Computed values

(100)-oriented olivine-type Mg2SiS4 surface, top layer Mg, then 2 S, from the bulk band edges / r²SCAN / conduction band minimum below the vacuum level 3.71 eV
(001)-oriented VOF3 surface (space group P2_1/c, #14), top layer F, then F, from the bulk band edges / r2SCAN+rVV10 / conduction band minimum below the vacuum level 6.55 eV
(001)-oriented B-V2O5 surface (space group C2/c, #15), top layer O, then O, from the bulk band edges / r²SCAN / conduction band minimum below the vacuum level 6.26 eV [lab value: V2O5 (Pmmn): electron affinity 6.46 eV]
Pb7SnTe8 (space group Fm-3m), (311) surface, ending in half a plane of Pb over 4 Te, from the bulk band edges / r2SCAN+rVV10 / conduction band minimum below the vacuum level 3.65 eV
(332)-oriented CaZr(AsO4)2 surface (space group I-4m2, #119), top layer O, then O and 2 O, from the bulk band edges / r²SCAN / conduction band minimum below the vacuum level 2.98 eV
Ni(O2)2F2 (space group Pca21), (100) surface, ending in O over O and O, from the bulk band edges / HSE / conduction band minimum below the vacuum level 4.23 eV
In3AlAs4 (indium aluminum arsenide) (space group P-43m, #215), (210) face, top layer As, then InAl, from the bulk band edges / HSE / conduction band minimum below the vacuum level 4.10 eV
Mg2VO4 (magnesium vanadium oxide) (space group I4_1/amd, #141), (001) face, top layer a half layer of Mg2O4, then V and Mg2O4, from the bulk band edges / r2SCAN+U / conduction band minimum below the vacuum level 4.10 eV
CuFe2InSe4 (space group I-42m), (112) surface, ending in CuFe2In over Se, from the bulk band edges / HSE / conduction band minimum below the vacuum level 3.51 eV
CaHfSiO5 (space group C2/c), (110) surface, ending in O over CaSiO, O and O, from the bulk band edges / r²SCAN / conduction band minimum below the vacuum level 1.49 eV
Ca3SnS4 (space group P4/mmm), (001) surface, ending in SnS over CaS, from the bulk band edges / r²SCAN / conduction band minimum below the vacuum level 3.70 eV
C10H12FeN6O2PdS4 (space group P-1), (011) surface, ending in C over H, from the bulk band edges / HSE / conduction band minimum below the vacuum level 4.01 eV
(01-1)-oriented C10H18O4Sn2 surface (space group P-1, #2), top layer H, then 2 H (out of 3 H), C, a half layer of H, Sn, HC, H (out of 3 H), C, H, 2 H and H, from the bulk band edges / HSE / conduction band minimum below the vacuum level 0.90 eV
KPt2S3 (potassium platinum sulfide) (space group R-3m, #166), (0001) face, top layer K, then 3 S, from the bulk band edges / r²SCAN / conduction band minimum below the vacuum level 1.92 eV
Ba4Cu2O7 (barium copper oxide) (space group P2_1/c, #14), (10-1) face, top layer Ba, then O, O and CuO, from the bulk band edges / HSE / conduction band minimum below the vacuum level 2.07 eV
Ba2(O2)F2 (space group C2/m), (001) surface, ending in F over Ba, from the bulk band edges / r²SCAN / conduction band minimum below the vacuum level 1.01 eV